Simulation summary

Mg15Te4Se11 [P3m1, No. 156] by r²SCAN => formation energy -1.34 eV per atom
zinc indium selenide [Fd-3m, No. 227] by r²SCAN => formation energy -0.71 eV per atom
SnH6C2P2O6 [P31c, No. 159] by r2SCAN+rVV10 => formation energy -1.27 eV per atom
Cu17Na2 [P4/nmm, No. 129] by r2SCAN+rVV10 => formation energy 0.04 eV per atom
SnHfO3 [R-3, No. 148] by r2SCAN+rVV10 => formation energy -2.75 eV per atom
HfLu2O5 [Pnma, No. 62] by r²SCAN => formation energy -3.79 eV per atom
Co7Fe3 [P4/mmm, No. 123] by r²SCAN => formation energy -0.12 eV per atom
Ho5Ru2Te2 [Cmce] by r2SCAN+rVV10 => formation energy -0.92 eV per atom
iron monoaluminide [P2_1/m, No. 11] by r²SCAN => formation energy -0.22 eV per atom; vs measured: FeAl (Pm-3m): formation enthalpy = -51.1 kJ/mol (298 K)
MgTlLi2SbSe4 [Cm, No. 8] by r2SCAN+rVV10 => formation energy -0.94 eV per atom
Nb2AgO6 [P2_1/c, No. 14] by r²SCAN => formation energy -2.26 eV per atom
Bi3AgY5 [P6_3/mcm, No. 193] by r²SCAN => formation energy -0.77 eV per atom
UAg2O4 [Cmce, No. 64] by r²SCAN => formation energy -1.93 eV per atom
Sr2Sc3Ge4 [Pnma] by r²SCAN => formation energy -0.83 eV per atom
HfScHo2B8 [P6/mmm, No. 191] by r²SCAN => formation energy -0.84 eV per atom
CuHf3V8O24 [P-1] by HSE => formation energy -2.70 eV per atom
Y3PON4 [I4/mcm, No. 140] by r²SCAN => formation energy -2.04 eV per atom
InNb8Ta8Se6S [Pmm2, No. 25] by r2SCAN+rVV10 => formation energy -0.56 eV per atom
silica sodalite (silicon dioxide) [Im-3m, No. 229] by r²SCAN => formation energy -3.00 eV per atom; vs measured: SiO2 (alpha quartz, P3121): formation enthalpy = -3.1471 eV/atom
BeCdTe2 [Pca2_1, No. 29] by r2SCAN+rVV10 => formation energy -0.47 eV per atom
Cs4In3AlTe8 [Cc] by r2SCAN+rVV10 => formation energy -0.94 eV per atom
Mn11CrP23N [P1, No. 1] by r²SCAN => formation energy -0.37 eV per atom
Rb2Ni9In8Ga3 [R-3m] by r2SCAN+rVV10 => formation energy -0.22 eV per atom
BaGe6 [R-3m, No. 166] by r2SCAN+rVV10 => formation energy -0.20 eV per atom